* amorphous InGaZnO$_4$ (a-InGaZnO$_4$), O atom (bonded to 2 In, 1 Ga and 1 Zn; 3.11 Å from the defect) at an O vacancy holding two H (charge 0; as two H on metals; the missing O was bonded to 2 In, 1 Ga and 1 Zn; nearest metals Ga at 2.1 Å, In at 2.2 Å, Zn at 2.3 Å, In at 2.5 Å and Zn at 3.2 Å): LAK on r2SCAN geometries (remark: such values missed their lab check; a learned potential made the glass; the sign means little, as η is near 1) C_Q(¹⁷O) 2.13 MHz